## Ca$_2$Bi$_2$SbPO$_8$ (Cm)
r²SCAN results
average distance from Sb to its 3 nearest neighbors: 2.038 angstrom
average distance from P to its 3 nearest neighbors: 1.814 angstrom

## ordered Cs$_{0.5}$K$_{0.5}$ZnSb$_{0.5}$P$_{0.5}$ (C2/m)
r²SCAN results
average distance from Sb to its 3 nearest neighbors: 2.609 angstrom
average distance from P to its 3 nearest neighbors: 2.375 angstrom

## BiSb$_7$O$_{14}$ (P1)
r²SCAN results
average distance from Sb to its 3 nearest neighbors: 2.020 angstrom

## ordered SrPtSb$_{1.5}$As$_{0.5}$ (Amm2)
r²SCAN results
average distance from Sb to its 3 nearest neighbors: 2.707 angstrom